bare, unpassivated (-111) surface of the monoclinic polymorph of HfO2, surface Hf atom (bonded to 5 O, and to F of the adsorbate; 1.4 Å below the adsorbate-free surface's top heavy atom) beside reacted XeF2 (split into Xe (on Hf) and 2 × F (on Hf)), coverage 0.76 per nm²; r2SCAN ΔSCF on r2SCAN+rVV10 geometries (remark: its lab check passed, but had no case like this; its calibration, in a metal, may not carry over; other products may be lower; less sure for a transition metal in a compound); core-level Hf 4f7/2 binding energy (from the vacuum level of the adsorbate-free surface, calibrated to one measured line) 21.66 eV